First-principles data

HSE06-D3(BJ)//r2SCAN+rVV10 predicts that the etch step (*O)2Si(OH)2 + HF(g) → (*O)SiF(OH)2 + *OH (HF breaking the Si-O back bond; once the site has reacted with 1 H2O) on hydroxylated α-cristobalite SiO<sub>2</sub>(101) (4.9 OH/nm², single silanols) (supercell cross-section 1.63 nm²) (remark: not checked against measurements) has an adsorption energy before reaction (negative if bound) of -0.63 eV, a reaction energy (from the separated reactants to the product) of -0.35 eV and a reaction energy (from the separated reactants to the product, at the best site found) of -0.54 eV. HSE06-D3(BJ)//r2SCAN+rVV10 with a CCSD(T) cluster correction gives the etch step (*Si)(*SiH)2SiH + CF2(g) → (*SiH)2SiH-CF2-*Si (CF2 inserting into the Si-Si back bond) on Si(110), with one H on each top Si atom (1.25 nm² cell) (remark: not checked against measurements) an adsorption energy before reaction (negative if bound) of -0.13 eV and a reaction energy (from the separated reactants to the product) of -1.04 eV. r2SCAN+rVV10 predicts that the etch step (*N)2SiF2 + H2S(g) → (*N)SiF2(SH) + *NH (H2S breaking the Si-N back bond; once the site has reacted with 1 HF; the site also has a dative bond to *NH2) on β-Si3N4(0001) with 6.0 NH2 and 6.0 NH per nm² (1.50 nm² cell) (remark: not checked against measurements) has an adsorption energy before reaction (negative if bound) of -0.42 eV and a reaction energy (from the separated reactants to the product) of 0.05 eV. ωB97M-V//r2SCAN+rVV10 predicts that the reaction SiHCl3(g) → SiCl3* + H* (dissociative adsorption) at two neighbouring top atoms (bare Si and bare Si) on otherwise H-passivated 4H-SiC(0001) (periodic surface cell, 0.98 nm²) (remark: not checked against measurements; its electronic state is in doubt) has an adsorption energy before reaction (negative if bound) of -0.36 eV and a reaction energy (from the separated reactants to the product) of -3.16 eV. RPBE//r2SCAN+rVV10 predicts that the ligand transfer F* + Al(CH3)3 → CH3* + AlF(CH3)2, which hands CH3 to a top Sr atom (originally bonded to 7 F) on (111) SrF<sub>2</sub> (1.29 nm^2 surface supercell) (remark: not checked against measurements) has an adsorption energy before reaction (negative if bound) of -0.51 eV. rev-vdW-DF2//r2SCAN+rVV10 predicts that the ligand transfer F* + BCl3 → Cl* + BFCl2, which hands Cl to a top Zn atom (originally bonded to 5 F) on (110) ZnF<sub>2</sub> (1.65 nm^2 surface supercell) (remark: not checked against measurements) has an adsorption energy before reaction (negative if bound) of -1.06 eV and a reaction energy (from the separated reactants to the separated products) of -0.84 eV. HSE06-D3(BJ)//r2SCAN+rVV10 gives the reaction BH3(g) → BH2* + H* (dissociative adsorption) at the two atoms of one dimer (bare Ge and bare Ge) on adsorbate-free Si<sub>0.5</sub>Ge<sub>0.5</sub>(001)-(2×1) with its in-plane lattice constrained to that of Si (−2.0%) (periodic surface cell, 2.36 nm²) (remark: not checked against measurements; one random arrangement of the alloy) an adsorption energy before reaction (negative if bound) of -1.42 eV and a reaction energy (from the separated reactants to the product) of -1.39 eV. rev-vdW-DF2//r2SCAN+rVV10 gives the etch step *Al + *OH + HF(g) → *Al-F + H2O(g) (HF turning OH into H2O) on AlN(0001) with a mixed termination of 75% Al–OH and 25% Al–H<sub>2</sub>O (1.00 nm^2 surface supercell) (remark: not checked against measurements; other bonds change too; the polar slab has an unscreened field; the surface is metastable, as it has a lower form) an adsorption energy before reaction (negative if bound) of -0.83 eV. r2SCAN+rVV10 gives the ligand transfer F* + Sn(acac)2 → acac* + SnF(acac), which hands acac to a top Hf atom (originally bonded to 5 F and 3 O) on m-HfO<sub>2</sub>(-111) fluorinated to 18.3 F per nm² (1.31 nm^2 surface supercell) (remark: not checked against measurements; the starting site has a lower form; the surface is metastable, as it has a lower form) an adsorption energy before reaction (negative if bound) of -0.83 eV, a reaction energy (from the separated reactants to the separated products) of -0.73 eV, a reaction energy (from the separated reactants to the adsorbed products, before desorption) of -1.97 eV and a desorption energy of the gaseous product of 1.24 eV. r2SCAN+rVV10 gives the etch step H(g) → H (on its neighbour Ge), with the surface's Ge-Ge parted (the first reaction of H• near the Ge-Ge back bond of (*Ge)2GeCl2; once the site has reacted with 1 Cl2) on Ge(100)-(2×1), with one Cl on each dimer atom (1.28 nm² cell) (remark: not checked against measurements; includes the strain of a crowded layer) an adsorption energy before reaction (negative if bound) of -0.08 eV and a reaction energy (from the separated reactants to the product) of -1.08 eV. RPBE//r2SCAN+rVV10 predicts that the reaction O-H* + SiMe3(NMe2) → O-SiMe3* + HNMe2 (first ligand exchange) on monoclinic ZrO<sub>2</sub>(001) with a bridging hydroxyl coverage of 7.5 OH/nm² (periodic surface cell, 1.07 nm²) (remark: not checked against measurements) has an adsorption energy before reaction (negative if bound) of 0.27 eV, a reaction energy (from the separated reactants to the separated products) of -0.33 eV, a reaction energy (from the separated reactants to the adsorbed products, before desorption) of -0.13 eV and a desorption energy of the gaseous product of -0.20 eV. RPBE//r2SCAN+rVV10 gives the reaction SiH4(g) → SiH3* + H* (dissociative adsorption; SiH3 goes to the N atom and H to the Ga atom) at two top atoms that surface each other across a trough (bare Ga and bare N) on clean GaN(10-10) surface (periodic surface cell, 1.32 nm²) (remark: not checked against measurements) an adsorption energy before reaction (negative if bound) of 0.05 eV and a reaction energy (from the separated reactants to the product) of -0.96 eV. rev-vdW-DF2//r2SCAN+rVV10 gives the ligand transfer F* + AlCl(CH3)2 → Cl* + AlF(CH3)2, which hands Cl to a top Al atom (originally bonded to 4 F and 2 O) on AlOF in amorphous form (1.39 nm^2 surface supercell) (remark: not checked against measurements; one site of one small amorphous model; the starting site has a lower form) an adsorption energy before reaction (negative if bound) of -1.39 eV, a reaction energy (from the separated reactants to the separated products) of 0.26 eV, a reaction energy (from the separated reactants to the adsorbed products, before desorption) of -1.54 eV, a desorption energy of the gaseous product of 1.80 eV and a reaction energy (from the separated reactants to the separated products, in the surface's lowest form found) of 0.08 eV. r2SCAN+rVV10 predicts that the ligand transfer F* + BCl3 → Cl* + BFCl2, which hands Cl to a top Zn atom (originally bonded to 4 F and 1 O) on fluorinated wurtzite ZnO(10-10), with 11.9 F per nm² (1.34 nm² cell) (remark: not checked against measurements; the surface is metastable, as it has a lower form) has an adsorption energy before reaction (negative if bound) of -1.18 eV, a reaction energy (from the separated reactants to the separated products) of -1.14 eV, a reaction energy (from the separated reactants to the adsorbed products, before desorption) of -1.57 eV and a desorption energy of the gaseous product of 0.43 eV. rev-vdW-DF2//r2SCAN+rVV10 predicts that the ligand transfer O* + BBr3 → O-BBr2* + Br*, which hands Br to a top Ga atom (originally bonded to 3 O) on clean β-Ga<sub>2</sub>O<sub>3</sub>(010) (1.37 nm^2 surface supercell) (remark: not checked against measurements; the surface is metastable, as it has a lower form) has an adsorption energy before reaction (negative if bound) of -2.42 eV, a reaction energy (from the separated reactants to the product) of -4.16 eV and a reaction energy (from the separated reactants to the product, at the best site found) of -4.20 eV. HSE06-D3(BJ)//r2SCAN+rVV10 predicts that the etch step *TiCl + HCl(g) → *TiCl-Cl + H (on 1 O) (HCl splitting its H-Cl bond) on chlorine-covered rutile TiO<sub>2</sub>(110) with 2.6 on-top and 2.6 bridge-site Cl atoms per nm² (1.15 nm^2 surface supercell) (remark: not checked against measurements; includes the strain of a crowded layer; sensitive to the slab's thickness) has an adsorption energy before reaction (negative if bound) of -0.69 eV.